monoclinic HfO2 (P21/c), interstitial F next to interstitial H, charge -1, spin 1/2, about C1 symmetry, nucleus: H with 1 O at 0.97 Å and 1 Hf at 2.42 Å, part of the defect, 2.42 Å from the atom with the most spin by HSE (remark: this charge is never the stable one) => smallest-magnitude principal value of the ¹H hyperfine tensor 7.72 MHz, ¹H A-tensor principal component of second-largest magnitude 9.30 MHz, ¹H HFC A_zz (principal value of largest magnitude) 14.4 MHz
4H-SiC (P6_3mc), H interstitial defect paired with an O interstitial defect, 4H polytype, charge 0, spin 1/2, about C1 symmetry, nucleus: H with 1 C at 1.09 Å, part of the defect, 2.24 Å from the atom with the most spin by HSE (remark: this charge is never the stable one) => smallest-magnitude principal value of the ¹H hyperfine tensor -2.06 MHz, ¹H A-tensor principal component of second-largest magnitude 2.13 MHz, ¹H HFC A_zz (principal value of largest magnitude) -3.20 MHz
β-Si3N4 (P6_3/m), N monovacancy paired with a H interstitial defect, charge -3, spin 1/2, on the N site with 3 Si at a mean 1.74 Å, about Cs symmetry, nucleus: H with 1 Si at 1.57 Å, part of the defect, 1.57 Å from the atom with the most spin by HSE => smallest-magnitude principal value of the ¹H hyperfine tensor -5.23 MHz, ¹H A-tensor principal component of second-largest magnitude -12.4 MHz, ¹H HFC A_zz (principal value of largest magnitude) -18.2 MHz